Calculated properties

- scission of surface-bound Rh(C2H5)(PF3)2 into surface-bound Rh(PF3)2 and C2H5 on Rh(111): harmonic transition-state theory on RPBE//rev-vdW-DF2 log10 of the forward rate constant in s⁻¹ (200 °C) 6.4, log10 of the forward rate constant in s⁻¹ (300 °C) 7.5, log10 of the forward rate constant in s⁻¹ (400 °C) 8.3, log10 of the backward rate constant in s⁻¹ (300 °C, per site at unit coverages) 5.9
- bond-scission step SiCl3N(C(CH3)(NCH(CH3)2))(CH(CH3)2)(ad) → Cl(ad) + SiCl2N(C(CH3)(NCH(CH3)2))(CH(CH3)2)(ad) on the Si-terminated (111) facet of NiSi2: harmonic transition-state theory on rev-vdW-DF2 (remark: this method missed its lab check on barriers; a lower, chelated state may have been missed; the saddle is mainly another motion than the bond's breaking) log10 of the forward rate constant in s⁻¹ (200 °C) 4.2, log10 of the forward rate constant in s⁻¹ (300 °C) 5.4, log10 of the forward rate constant in s⁻¹ (400 °C) 6.3
- (CH3)3CN* → CH3C(CH3)CH3* + N* on the Si-terminated tetragonal WSi2(112) surface: harmonic transition-state theory on optB88-vdW//rev-vdW-DF2 (remark: the same calculation in rev-vdW-DF2 missed its lab check on barriers; the saddle is mainly another motion than the bond's breaking) log10 of the forward rate constant in s⁻¹ (200 °C) 0.7, log10 of the forward rate constant in s⁻¹ (300 °C) 3.2, log10 of the forward rate constant in s⁻¹ (400 °C) 4.9, log10 of the backward rate constant in s⁻¹ (300 °C, per site at unit coverages) -4.2
- Ti(NH3)Cl(ads) → Ti(NH2)Cl(ads) + H(ads) on TiN(100) with mixed N/Ti termination: harmonic transition-state theory on r²SCAN+rVV10//rev-vdW-DF2 (remark: the same calculation in rev-vdW-DF2 missed its lab check on barriers) log10 of the forward rate constant in s⁻¹ (200 °C) 8.1, log10 of the forward rate constant in s⁻¹ (300 °C) 8.7, log10 of the forward rate constant in s⁻¹ (400 °C) 9.2, log10 of the backward rate constant in s⁻¹ (300 °C, per site at unit coverages) -0.7
- BBB(ads) → B2(ads) + B(ads) on NiSi(111) with mixed Ni/Si termination: harmonic transition-state theory on rev-vdW-DF2 (remark: this method missed its lab check on barriers; the surface itself rearranges; the saddle has no imaginary mode on a rigid slab; the barrier may be too low, as DFT didn't follow the whole path) log10 of the forward rate constant in s⁻¹ (200 °C) 4.6, log10 of the forward rate constant in s⁻¹ (300 °C) 6.1, log10 of the forward rate constant in s⁻¹ (400 °C) 7.1
- reaction Ru(tmm)(CO)3* + O* → Ru(CH2C(CH)CH2)(CO)3* + OH* on Ru(0001) precovered with 5.0 O per nm², 1.59 nm² cell, tmm: trimethylenemethane: harmonic transition-state theory on r²SCAN+rVV10//rev-vdW-DF2 (remark: the same calculation in rev-vdW-DF2 missed its lab check on clean surfaces' barriers; may be too fast, as any rise to the separated fragments isn't counted) log10 of the forward rate constant in s⁻¹ (200 °C, per site at unit coverages) -2.8, log10 of the forward rate constant in s⁻¹ (300 °C, per site at unit coverages) -0.1, log10 of the forward rate constant in s⁻¹ (400 °C, per site at unit coverages) 1.8
- reaction Hf(CH3NCH2)(N(CH3)2)3* → Hf(N(CH3)2)3* + CH3NCH2* on Hf/N-terminated HfN(100): harmonic transition-state theory on RPBE//rev-vdW-DF2 (remark: the program warned about an electronic state; no saddle, as the path falls straight to the products) log10 of the forward rate constant in s⁻¹ (200 °C) 0.0, log10 of the forward rate constant in s⁻¹ (300 °C) 2.3, log10 of the forward rate constant in s⁻¹ (400 °C) 3.9, log10 of the backward rate constant in s⁻¹ (300 °C, per site at unit coverages) 1.2
- reaction of adsorbed Cu(C2H5) with adsorbed H to give adsorbed Cu and adsorbed C2H6 on the (111) surface of copper: harmonic transition-state theory on r²SCAN+rVV10//rev-vdW-DF2 (remark: the same calculation in rev-vdW-DF2 missed its lab check on barriers; the saddle is only one stage's, and another may be higher; DFT didn't follow the whole path) log10 of the forward rate constant in s⁻¹ (200 °C, per site at unit coverages) 5.2, log10 of the forward rate constant in s⁻¹ (300 °C, per site at unit coverages) 6.6, log10 of the forward rate constant in s⁻¹ (400 °C, per site at unit coverages) 7.6, log10 of the backward rate constant in s⁻¹ (300 °C, per site at unit coverages) 2.6
- reaction AlH2(Cp)* → AlH2* + (Cp)* on Al-terminated Al3Ti(110): harmonic transition-state theory on rev-vdW-DF2 (remark: this method missed its lab check on barriers; the saddle is mainly another motion than the bond's breaking) log10 of the forward rate constant in s⁻¹ (200 °C) 5.0, log10 of the forward rate constant in s⁻¹ (300 °C) 6.4, log10 of the forward rate constant in s⁻¹ (400 °C) 7.5, log10 of the backward rate constant in s⁻¹ (300 °C, per site at unit coverages) 9.7, log10 of the reaction probability per collision from the gas (300 °C) 0.0
- AlHCl2* → AlCl2* + H* on the Al-terminated Al3Ta(110) surface: harmonic transition-state theory on r²SCAN+rVV10//rev-vdW-DF2 (remark: the same calculation in rev-vdW-DF2 missed its lab check on barriers) log10 of the forward rate constant in s⁻¹ (200 °C) 5.8, log10 of the forward rate constant in s⁻¹ (300 °C) 7.2, log10 of the forward rate constant in s⁻¹ (400 °C) 8.3, log10 of the reaction probability per collision from the gas (300 °C) 0.0
- elementary step CH3C* + * → CH2C* + H* on Pt(111): harmonic transition-state theory on RPBE//rev-vdW-DF2 log10 of the forward rate constant in s⁻¹ (200 °C) -0.5, log10 of the forward rate constant in s⁻¹ (300 °C) 1.8, log10 of the forward rate constant in s⁻¹ (400 °C) 3.5, log10 of the backward rate constant in s⁻¹ (300 °C, per site at unit coverages) 6.3
- surface decomposition of CH2CHCHCH2* to CH2CHCHCH* + H* on the Si termination of TiSi2(111) in the C54 phase: harmonic transition-state theory on rev-vdW-DF2 (remark: this method missed its lab check on barriers) log10 of the forward rate constant in s⁻¹ (200 °C) 3.6, log10 of the forward rate constant in s⁻¹ (300 °C) 5.2, log10 of the forward rate constant in s⁻¹ (400 °C) 6.3, log10 of the reaction probability per collision from the gas (300 °C) -2.5
- MoO2Br* → MoOBr* + O* on the Si-terminated Mo3Si(110) surface: harmonic transition-state theory on rev-vdW-DF2 (remark: this method missed its lab check on barriers) log10 of the forward rate constant in s⁻¹ (200 °C) 4.8, log10 of the forward rate constant in s⁻¹ (300 °C) 6.2, log10 of the forward rate constant in s⁻¹ (400 °C) 7.3, log10 of the backward rate constant in s⁻¹ (300 °C, per site at unit coverages) 7.3
- reaction Mo((CH3)3CN)(NH2)* → Mo((CH3)3CN)(NH)* + H* on Mo/N-terminated β-Mo2N(001): harmonic transition-state theory on rev-vdW-DF2 (remark: this method missed its lab check on barriers; the program warned about an electronic state) log10 of the forward rate constant in s⁻¹ (200 °C) 2.7, log10 of the forward rate constant in s⁻¹ (300 °C) 4.5, log10 of the forward rate constant in s⁻¹ (400 °C) 5.8, log10 of the backward rate constant in s⁻¹ (300 °C, per site at unit coverages) 2.5
- elementary step WF2* + H* → WF* + HF* on W(110): harmonic transition-state theory on rev-vdW-DF2 (remark: this method missed its lab check on barriers; only an estimate, as no saddle converged) log10 of the forward rate constant in s⁻¹ (200 °C, per site at unit coverages) -6.7, log10 of the forward rate constant in s⁻¹ (300 °C, per site at unit coverages) -3.1, log10 of the forward rate constant in s⁻¹ (400 °C, per site at unit coverages) -0.5, log10 of the backward rate constant in s⁻¹ (300 °C, per site at unit coverages) 11.4
- elementary step CoCl2* + Si* → CoCl* + SiCl* on Co(0001): harmonic transition-state theory on optB88-vdW//rev-vdW-DF2 (remark: the same calculation in rev-vdW-DF2 missed its lab check on barriers; the saddle is only one stage's, and another may be higher; DFT didn't follow the whole path) log10 of the forward rate constant in s⁻¹ (200 °C, per site at unit coverages) 8.8, log10 of the forward rate constant in s⁻¹ (300 °C, per site at unit coverages) 9.6, log10 of the forward rate constant in s⁻¹ (400 °C, per site at unit coverages) 10.1, log10 of the backward rate constant in s⁻¹ (300 °C, per site at unit coverages) 10.2